## orthorhombic Ti3Sn7O20 (space group Cmmm), (0 1 0) slab
PET-MAD, on structures that it relaxed and DFT didn't results
remark: on (010), C next to Sn, H to O
barrier to splitting gaseous CH4 by a learned potential, which relaxed the structures: 0.54 eV
barrier to splitting adsorbed CH4 by a learned potential, which relaxed the structures: 0.86 eV
transition-state energy for splitting CH4 by a learned potential, which relaxed the structures: 0.54 eV
energy of CH4's fragments side by side by a learned potential, which relaxed the structures: -0.95 eV

## rhombohedral ScZr4Te8 (space group R-3m)
r²SCAN+rVV10 results
shear modulus: 31 GPa
Young's modulus: 77 GPa

## monoclinic Sc3ZrO (space group Cm), (0 2 1) slab
r²SCAN+rVV10 results
surface energy: 1.66 J/m2

## monoclinic La2Fe2Si2C (space group C2/m)
r²SCAN results
bulk modulus: 80 GPa